Computed values

Task: estimate the r²SCAN result for IrInP6 in Pn-3, no. 201.
Answer: density 5.56 g/cm³, energy above competing phases 182 meV/atom, cohesive energy 4.02 eV/atom and states at Fermi level 0.01 per eV per atom

Q: What does r²SCAN give for BiNbO4 in C2/c, no. 15?
A: The net magnetic moment is 0.00 μB/atom.

Task: estimate the r²SCAN result for full-Heusler Ir2MnAl.
Answer: net magnetic moment 0.00 μB/atom

Task: estimate the r²SCAN result for LiMgB13C in Ima2, no. 46.
Answer: formation energy -0.22 eV/atom

Q: What does r²SCAN give for Ti17TaIr18 in P4/mmm, no. 123 (remark: the magnetic order is undecided)?
A: The net magnetic moment is 0.00 μB/atom.

Q: What does r²SCAN give for Ti2NbN3 in P4/nmm, no. 129?
A: The formation energy is -1.67 eV/atom.

Q: What does r²SCAN give for FeB-type YNi?
A: The net magnetic moment is 0.00 μB/atom.

Q: What does r²SCAN give for RbHf3TiN5 in R-3m, no. 166?
A: The bulk modulus is 177 GPa.

Q: What does r2SCAN+rVV10 give for Mg3Sc6Hf2Te16 in C2/m, no. 12?
A: The energy of a vacancy of Te in a face is 3.04 eV.

Q: What does r²SCAN give for the (100) surface of Cs2RbYH5F in I4mm?
A: The surface energy is 0.24 J/m2.

Task: estimate the r²SCAN result for Li5Hf13N16 in Pm.
Answer: volume 11.0 Å³/atom

Task: estimate the r2SCAN+rVV10, against HSE06's band edges result for a H_i center in HgBe2Te3 in Cmc21, no. 36.
Answer: defect's deepest level, from the nearer band edge 0.89 eV, defect's donor level, below the conduction-band bottom 1.15 eV, defect's acceptor level, above the valence-band top 0.89 eV and formation energy of interstitial H⁺ at the valence-band top 1.20 eV

Q: What does r²SCAN give for Rb3Ac2AuS4 in P2/m, no. 10?
A: The density is 4.96 g/cm³, the energy above competing phases is 19 meV/atom and the cohesive energy is 4.24 eV/atom.

Task: estimate the r²SCAN result for AlTi2VO6 in R3, no. 146.
Answer: density 4.54 g/cm³ and cohesive energy 6.54 eV/atom

Q: What does r2SCAN+rVV10 give for SnGeTe2 in P21/m?
A: The bulk modulus is 25 GPa.

Task: estimate the r2SCAN+rVV10 result for KLi11Au6Sn6 in P-3m1, no. 164.
Answer: formation energy -0.47 eV/atom